Simulation summary

We ran r2SCAN+rVV10 on amorphous Hf36Nb29Y29Si6 oxide (remark: a learned potential made the glass) and found that its mass density (ρ) is 6.516 g cm⁻³, its Young modulus is 121 GPa, its mean coordination of the cations is 6.29, its mean nearest-neighbour bond distance is 2.126 Å and its formation energy is -3.47 eV per atom.
When amorphous 33.3Ga<sub>2</sub>O<sub>3</sub>-66.7ZnO (mol%) is calculated with r2SCAN+rVV10 (remark: a learned potential made the glass), the mass density (ρ) is 5.316 g cm⁻³, the Young modulus is 100 GPa, the mean coordination of the cations is 4.36, the mean nearest-neighbour bond distance is 1.933 Å and the formation energy is -1.80 eV per atom.
When amorphous Si29Ge17Te54 is calculated with r2SCAN+rVV10 (remark: a learned potential made the glass), the mass density (ρ) is 4.601 g cm⁻³, the Young modulus is 26.2 GPa, the mean coordination number ⟨r⟩ is 2.91, the mean nearest-neighbour bond distance is 2.550 Å and the formation energy is 0.0517 eV per atom.
When amorphous 38.5Al<sub>2</sub>O<sub>3</sub>-46.2SiO<sub>2</sub>-15.4Ta<sub>2</sub>O<sub>5</sub> (mol%) is calculated with a learned potential, the mass density (ρ) is 3.703 g cm⁻³, the number density of atoms is 72.46 atoms/nm³ and the average cation CN is 4.403.
When amorphous 74.3HfO<sub>2</sub>-9.3Nb<sub>2</sub>O<sub>5</sub>-16.4SiO<sub>2</sub> (mol%) is calculated with r2SCAN+rVV10 (remark: a learned potential made the glass), the mass density (ρ) is 7.350 g cm⁻³, the Young modulus is 117 GPa, the mean coordination of the cations is 5.84, the mean nearest-neighbour bond distance is 2.030 Å and the formation energy is -3.43 eV per atom.
We ran r2SCAN+rVV10 on amorphous 37B<sub>2</sub>O<sub>3</sub>-43.8SiO<sub>2</sub>-19.2ZnO (mol%) (remark: a learned potential made the glass) and found that its mass density (ρ) is 2.382 g cm⁻³, its Young modulus is 40.8 GPa, its mean coordination of the cations is 3.46, its mean nearest-neighbour bond distance is 1.554 Å and its formation energy is -2.56 eV per atom.
When amorphous 55Al<sub>2</sub>O<sub>3</sub>-34.1SiO<sub>2</sub>-10.9HfO<sub>2</sub> (mol%) is calculated with r2SCAN+rVV10 (remark: a learned potential made the glass), the mass density (ρ) is 3.535 g cm⁻³, the Young modulus is 137 GPa, the mean coordination of the cations is 4.61, the mean nearest-neighbour bond distance is 1.805 Å and the formation energy is -3.18 eV per atom.
We ran r2SCAN+rVV10 on amorphous Si42Nb32Ge26 oxide (remark: a learned potential made the glass) and found that its mass density (ρ) is 3.239 g cm⁻³, its Young modulus is 56.2 GPa, its mean coordination of the cations is 4.45, its mean nearest-neighbour bond distance is 1.772 Å and its formation energy is -2.59 eV per atom.
We ran r²SCAN on amorphous W<sub>78</sub>Ti<sub>17</sub>N<sub>5</sub> (remark: a learned potential made the glass) and found that its mass density (ρ) is 15.77 g cm⁻³, its mean coordination number ⟨r⟩ is 12.4, its mean nearest-neighbour bond distance is 2.852 Å and its formation energy is 0.245 eV per atom.
We ran r2SCAN+rVV10 on amorphous B60Si40 oxide (remark: a learned potential made the glass) and found that its mass density (ρ) is 2.012 g cm⁻³, its Young modulus is 32.5 GPa, its mean coordination of the cations is 3.39, its mean nearest-neighbour bond distance is 1.485 Å and its formation energy is -2.71 eV per atom.
When amorphous 76Al<sub>2</sub>O<sub>3</sub>-16Lu<sub>2</sub>O<sub>3</sub>-8Y<sub>2</sub>O<sub>3</sub> (mol%) is calculated with r2SCAN+rVV10 (remark: a learned potential made the glass), the mass density (ρ) is 4.487 g cm⁻³, the Young modulus is 135 GPa, the mean coordination of the cations is 4.95, the mean nearest-neighbour bond distance is 1.948 Å and the formation energy is -3.37 eV per atom.
We ran r2SCAN+rVV10 on amorphous Sn71Hf29 oxide (remark: a learned potential made the glass) and found that its mass density (ρ) is 7.340 g cm⁻³, its Young modulus is 123 GPa, its mean coordination of the cations is 6.09, its mean nearest-neighbour bond distance is 2.080 Å and its formation energy is -2.30 eV per atom.
We ran r2SCAN+rVV10 on amorphous Zr66Hf34 oxide (remark: a learned potential made the glass) and found that its mass density (ρ) is 6.929 g cm⁻³, its Young modulus is 138 GPa, its mean coordination of the cations is 6.58, its mean nearest-neighbour bond distance is 2.125 Å and its formation energy is -3.69 eV per atom.
We ran r2SCAN+rVV10 on amorphous Si<sub>0.79</sub>Sr<sub>0.21</sub>O<sub>0.519</sub>N<sub>0.847</sub> (remark: a learned potential made the glass) and found that its mass density (ρ) is 3.289 g cm⁻³, its Young modulus is 138 GPa, its mean coordination of the cations is 4.63, its mean nearest-neighbour bond distance is 2.028 Å and its formation energy is -1.86 eV per atom.
We ran r2SCAN+rVV10 on amorphous 35.1Ta<sub>2</sub>O<sub>5</sub>-33.8BaO-20.3ZrO<sub>2</sub>-10.8SiO<sub>2</sub> (mol%) (remark: a learned potential made the glass) and found that its mass density (ρ) is 6.478 g cm⁻³, its Young modulus is 71.8 GPa, its mean coordination of the cations is 6.28, its mean nearest-neighbour bond distance is 2.258 Å and its formation energy is -3.23 eV per atom.
We ran r2SCAN+rVV10 on amorphous 53Nb<sub>2</sub>O<sub>5</sub>-47Ta<sub>2</sub>O<sub>5</sub> (mol%) (remark: a learned potential made the glass) and found that its mass density (ρ) is 5.575 g cm⁻³, its Young modulus is 72.5 GPa, its mean coordination of the cations is 5.56, its mean nearest-neighbour bond distance is 1.955 Å and its formation energy is -2.91 eV per atom.
When amorphous Si<sub>0.6</sub>Al<sub>0.4</sub>O<sub>1.137</sub>N<sub>0.442</sub> is calculated with r2SCAN+rVV10 (remark: a learned potential made the glass), the mass density (ρ) is 2.775 g cm⁻³, the Young modulus is 137 GPa, the mean coordination of the cations is 4.11, the mean nearest-neighbour bond distance is 1.730 Å and the formation energy is -2.44 eV per atom.
When amorphous Zr<sub>0.45</sub>Sr<sub>0.33</sub>Al<sub>0.17</sub>La<sub>0.05</sub>O<sub>0.813</sub>N<sub>0.498</sub> is calculated with r2SCAN+rVV10 (remark: a learned potential made the glass), the mass density (ρ) is 4.698 g cm⁻³, the Young modulus is 91.4 GPa, the mean coordination of the cations is 5.41, the mean nearest-neighbour bond distance is 2.287 Å and the formation energy is -2.64 eV per atom.
When Ta<sub>62</sub>Si<sub>23</sub>B<sub>8</sub>Ni<sub>7</sub> glass is calculated with r²SCAN (remark: a learned potential made the glass), the mass density (ρ) is 13.09 g cm⁻³, the mean coordination number ⟨r⟩ is 11.8, the mean nearest-neighbour bond distance is 2.810 Å and the formation energy is -0.240 eV per atom.
We ran r2SCAN+rVV10 on amorphous Ge<sub>50</sub>Sb<sub>13</sub>S<sub>21</sub>Se<sub>16</sub> (remark: a learned potential made the glass) and found that its mass density (ρ) is 4.663 g cm⁻³, its Young modulus is 42.0 GPa, its mean coordination number ⟨r⟩ is 3.18, its mean nearest-neighbour bond distance is 2.483 Å and its formation energy is -0.0602 eV per atom.
When amorphous 90.5Al<sub>2</sub>O<sub>3</sub>-9.5SrO (mol%) is calculated with r2SCAN+rVV10 (remark: a learned potential made the glass), the mass density (ρ) is 3.324 g cm⁻³, the Young modulus is 162 GPa, the mean coordination of the cations is 4.81, the mean nearest-neighbour bond distance is 1.880 Å and the formation energy is -3.24 eV per atom.
We ran r2SCAN+rVV10 on amorphous Al92Y8 oxynitride with 27% N (remark: a learned potential made the glass) and found that its mass density (ρ) is 3.328 g cm⁻³, its Young modulus is 174 GPa, its mean coordination of the cations is 4.44, its mean nearest-neighbour bond distance is 1.884 Å and its formation energy is -2.71 eV per atom.
We ran r2SCAN+rVV10 on amorphous Ge<sub>5</sub>Te<sub>55</sub>Se<sub>40</sub> (remark: a learned potential made the glass) and found that its mass density (ρ) is 5.211 g cm⁻³, its Young modulus is 17.7 GPa, its mean coordination number ⟨r⟩ is 2.27, its mean nearest-neighbour bond distance is 2.635 Å and its formation energy is 0.0598 eV per atom.
When amorphous Zn49Sn29Al12Ga10 oxide is calculated with r2SCAN+rVV10 (remark: a learned potential made the glass), the mass density (ρ) is 5.658 g cm⁻³, the Young modulus is 110 GPa, the mean coordination of the cations is 4.77, the mean nearest-neighbour bond distance is 1.980 Å and the formation energy is -1.89 eV per atom.
We ran r2SCAN+rVV10 on amorphous silicon lanthanum oxynitride (La/(Si+La) = 0.09, N/(N+O) = 0.77) (remark: a learned potential made the glass) and found that its mass density (ρ) is 3.380 g cm⁻³, its Young modulus is 195 GPa, its mean coordination of the cations is 4.26, its mean nearest-neighbour bond distance is 1.852 Å and its formation energy is -1.54 eV per atom.
When amorphous Zr57Hf27Ti16 oxide is calculated with r2SCAN+rVV10 (remark: a learned potential made the glass), the mass density (ρ) is 6.275 g cm⁻³, the Young modulus is 141 GPa, the mean coordination of the cations is 6.29, the mean nearest-neighbour bond distance is 2.095 Å and the formation energy is -3.62 eV per atom.
We ran r²SCAN on Ni<sub>67</sub>Ta<sub>33</sub> glass (remark: a learned potential made the glass) and found that its mass density (ρ) is 12.69 g cm⁻³, its mean coordination number ⟨r⟩ is 12.1, its mean nearest-neighbour bond distance is 2.633 Å and its formation energy is -0.153 eV per atom.
When amorphous Zr<sub>0.64</sub>Al<sub>0.23</sub>Hf<sub>0.13</sub>O<sub>1.515</sub>N<sub>0.247</sub> is calculated with r2SCAN+rVV10 (remark: a learned potential made the glass), the mass density (ρ) is 5.700 g cm⁻³, the Young modulus is 143 GPa, the mean coordination of the cations is 5.92, the mean nearest-neighbour bond distance is 2.085 Å and the formation energy is -3.26 eV per atom.
We ran r2SCAN+rVV10 on amorphous Si<sub>0.5</sub>Zr<sub>0.5</sub>O<sub>1.333</sub>N<sub>0.444</sub> (remark: a learned potential made the glass) and found that its mass density (ρ) is 4.115 g cm⁻³, its Young modulus is 115 GPa, its mean coordination of the cations is 5.02, its mean nearest-neighbour bond distance is 1.954 Å and its formation energy is -2.75 eV per atom.
We ran r2SCAN+rVV10 on amorphous Ge39Te50Se11 (remark: a learned potential made the glass) and found that its mass density (ρ) is 5.280 g cm⁻³, its Young modulus is 23.1 GPa, its mean coordination number ⟨r⟩ is 2.80, its mean nearest-neighbour bond distance is 2.631 Å and its formation energy is 0.0144 eV per atom.
When amorphous Ge<sub>41</sub>Te<sub>50</sub>Se<sub>9</sub> is calculated with r2SCAN+rVV10 (remark: a learned potential made the glass), the mass density (ρ) is 5.338 g cm⁻³, the Young modulus is 25.5 GPa, the mean coordination number ⟨r⟩ is 2.83, the mean nearest-neighbour bond distance is 2.654 Å and the formation energy is 0.0212 eV per atom.
When amorphous Si<sub>0.83</sub>B<sub>0.17</sub>O<sub>0.978</sub>N<sub>0.625</sub> is calculated with r2SCAN+rVV10 (remark: a learned potential made the glass), the mass density (ρ) is 2.522 g cm⁻³, the Young modulus is 124 GPa, the mean coordination of the cations is 3.82, the mean nearest-neighbour bond distance is 1.643 Å and the formation energy is -2.06 eV per atom.